Calculated properties

When the initial uptake of (1-ethyl-1,4-cyclohexadiene)(ethylbenzene)ruthenium with no inhibitor on bare Ru(0001) surface relative to amorphous InGaZnO$_4$ with 6.9 OH nm⁻² (partial pressure of the precursor: 10 Pa) is calculated with transition-state theory on r²SCAN+rVV10 (no better than guessing on published processes) (remark: this method missed its lab check on sticking probabilities; first steps on ideal surfaces, not a film's selectivity; one patch of a glass that a learned potential made; the limits are for a further step that takes 1 s or no time; the slab has a lower form; this approach missed its lab check on selectivity; uptake on InGaZnO4 may be too low; uptake on Ru(0001) may be too high), the log10 uptake-rate ratio, Ru(0001) over InGaZnO$_4$, at 150 °C (lower bound) is 6.2, the log10 uptake-rate ratio, Ru(0001) over InGaZnO$_4$, at 250 °C (lower bound) is 6.2, the log10 uptake-rate ratio, Ru(0001) over InGaZnO$_4$, at 350 °C (lower bound) is 6.3, the upper limit of log10 of the uptake rate on Ru(0001) over that on InGaZnO$_4$ at 150 °C is 8.9, the upper limit of log10 of the uptake rate on Ru(0001) over that on InGaZnO$_4$ at 250 °C is 9.6 and the upper limit of log10 of the uptake rate on Ru(0001) over that on InGaZnO$_4$ at 350 °C is 8.9.